Calculated properties

Ca2FeNbO6 [P21/c] by r2SCAN+U -> nearest neighbours (Nb–O) 1.98 Å, nearest neighbours (Fe–O) 2.02 Å, nearest neighbours (Ca–O) 2.33 Å
strontium chromate [Cmcm, No. 63] by r2SCAN -> nearest neighbours (Cr–O) 1.64 Å, nearest neighbours (Sr–O) 2.52 Å